DFT results

(001)-oriented Ir2La5 surface [C2/c], 3.6 Å thick film; PBEsol; density of states within about 0.2 eV of the Fermi energy 1.367 states/eV per atom
PtCu2, (001) film, about 11 Å thick, with Fe for the outermost Cu; r2SCAN; density of states within about 0.2 eV of the Fermi energy 0.541 states/eV per atom; near-EF spin polarization -42.32 %; maximum atom-resolved spin moment 3.552 μ_B